First-principles data

Compound, System, Method, Remark, Result
bare (-111) surface of monoclinic HfO2, "reaction GaEt3 → GaEt2* + Et* (dissociative adsorption), 1.31 nm² cell", transition-state theory on r2SCAN+rVV10, this method missed its lab check on barriers; a lower path may exist, "log10 k (s⁻¹) for barrier crossing from the adsorbed state, 100 °C 6.3; log10 k (s⁻¹) for barrier crossing from the adsorbed state, 200 °C 7.8; log10 k (s⁻¹) for barrier crossing from the adsorbed state, 300 °C 8.7; log10 k (s⁻¹) for barrier crossing from the adsorbed state, 400 °C 9.4"
Si(100)-(2×1):H (one H per dimer atom), "reaction Si-H* + InMe2(dmp) → Si-InMe(dmp)* + CH4 (ligand exchange on a hydrogen-ended surface; dmp = 3-dimethylaminopropyl), 1.18 nm² cell", transition-state theory on r2SCAN+rVV10, not checked against measurements, "log10 k for the surface reaction of the adsorbed reactant (k in s⁻¹, 100 °C) -3.4; log10 k for the surface reaction of the adsorbed reactant (k in s⁻¹, 200 °C) 0.0; log10 k for the surface reaction of the adsorbed reactant (k in s⁻¹, 300 °C) 2.3; log10 k for the surface reaction of the adsorbed reactant (k in s⁻¹, 400 °C) 3.9"
"hydroxylated α-cristobalite SiO2(101) (single silanols, 4.9 OH/nm²)", "reaction O-W(NtBu)2(NMe2)* + H → O-W(NtBu)2* + HNMe2 (ligand's removal by a hydrogen atom; following O-H* + W(NtBu)2(NMe2)2 → O-W(NtBu)2(NMe2)* + HNMe2; the grafted W is bonded to one O of the surface), 1.63 nm² cell", transition-state theory on RPBE//r2SCAN+rVV10, not checked against measurements; the surface has already gained unpaired spins, "log10 k for the surface reaction of the adsorbed reactant (k in s⁻¹, 100 °C) 8.3; log10 k for the surface reaction of the adsorbed reactant (k in s⁻¹, 200 °C) 9.3; log10 k for the surface reaction of the adsorbed reactant (k in s⁻¹, 300 °C) 10.0; log10 k for the surface reaction of the adsorbed reactant (k in s⁻¹, 400 °C) 10.5"
α-Al2O3(0001) hydroxylated to 15.3 bridging OH/nm², "reaction O-ZrCl3* + H2O → O-ZrCl2(OH)* + HCl (co-reactant's ligand exchange; following O-H* + ZrCl4 → O-ZrCl3* + HCl; the grafted Zr is bonded to one O and two OH of the surface), 1.37 nm² cell", transition-state theory on rev-vdW-DF2//r2SCAN+rVV10, r2SCAN+rVV10 missed its lab check on barriers; the products lie above the transition state, "log10 k for the surface reaction of the adsorbed reactant (k in s⁻¹, 300 °C) 8.0; log10 k for the surface reaction of the adsorbed reactant (k in s⁻¹, 400 °C) 8.8"
"fluorinated wurtzite ZnO(10-10), with 11.9 F per nm²", "ligand transfer F* + ZrCl4 → Cl* + ZrFCl3, which hands Cl to a top Zn atom (originally bonded to 4 F and 1 O), 1.34 nm² cell", transition-state theory on r2SCAN+rVV10, "this method missed its lab check on barriers; a higher saddle may lie on the way; other bonds change too; the products lie above the transition state; the surface is metastable, as it has a lower form", "log10 k (k in s⁻¹) at 150 °C, starting from the adsorbed state 9.1; log10 k (k in s⁻¹) at 250 °C, starting from the adsorbed state 9.9; log10 k (k in s⁻¹) at 350 °C, starting from the adsorbed state 10.5"
β-Si3N4(0001) with 6.0 NH2 and 6.0 NH per nm², "reaction N-GaEt2* + N2H4 → N-GaEt(NHNH2)* + C2H6 (co-reactant's ligand exchange; following N-H* + GaEt3 → N-GaEt2* + C2H6; the grafted Ga is bonded to one N and one NH2 of the surface), 1.50 nm² cell", transition-state theory on HSE06-D3(BJ)//r2SCAN+rVV10 with a ωB97M-V cluster correction, r2SCAN+rVV10 missed its lab check on barriers, "log10 k for the surface reaction of the adsorbed reactant (k in s⁻¹, 100 °C) -10.5; log10 k for the surface reaction of the adsorbed reactant (k in s⁻¹, 200 °C) -5.5; log10 k for the surface reaction of the adsorbed reactant (k in s⁻¹, 300 °C) -2.2; log10 k for the surface reaction of the adsorbed reactant (k in s⁻¹, 400 °C) 0.1"
"bare tetragonal W2N(001), of the β-Mo2N type", "etch step *NH + HCl(g) → Cl (on 2 W) + *NH-H (HCl splitting its H-Cl bond; once the site has reacted with 1 HCl), 1.46 nm² cell", transition-state theory on RPBE//r2SCAN+rVV10, "not checked against measurements; a barrierless path may exist; a higher saddle may lie on the way; a lower path may exist; its electronic state is in doubt; the reference surface relaxed to a lower form; the saddle covers only a later part of the step; the surface is metastable, as it has a lower form", "log10 of the rate constant of crossing the barrier in s⁻¹ from the start of the path, 25 °C -12.9; log10 of the rate constant of crossing the barrier in s⁻¹ from the start of the path, 250 °C -1.7; log10 of the rate constant of crossing the barrier in s⁻¹ from the start of the path, 600 °C 4.2"
"Ta(110) surface, no adsorbates or surface termination groups", "reaction OMe* → H2C=O* + H* (ligand's decomposition on a metal; following MeOH → OMe* + H), 1.23 nm² cell", transition-state theory on r2SCAN+rVV10, -, log10[k(100 °C)/s⁻¹] 3.8; log10[k(200 °C)/s⁻¹] 5.6; log10[k(300 °C)/s⁻¹] 6.8; log10[k(400 °C)/s⁻¹] 7.6